Simulation summary

Q: What does HSE06+BSE give for the (1 1 1) surface plane of Na2PdH6 (space group Fm-3m, No. 225) (4.2 Å slab)?
A: The binding energy of the first direct exciton is 2.264 eV.

Q: What does HSE06+BSE give for Si3GeO8 (space group P-4, No. 81)?
A: The binding energy of the first direct exciton is 1.783 eV, the lowest dipole-allowed exciton energy is 5.978 eV, the strong-absorption onset (α = 10 μm⁻¹) is 5.857 eV, the reflectance at 589 nm is 5.013 % and the index of refraction at 589 nm is 1.577.

Q: What does HSE06+BSE give for an atomically thin sheet of HfSHBr (space group R3m, No. 160) (layer count 1)?
A: The binding energy of the first direct exciton is 0.928 eV and the lowest dipole-allowed exciton energy is 2.414 eV.

Q: What does HSE06+BSE give for Na2TlPO4 (space group I-42m, No. 121)?
A: The binding energy of the first direct exciton is 0.717 eV, the lowest dipole-allowed exciton energy is 4.056 eV and the refractive index n at 589 nm with electron-hole interaction is 2.023.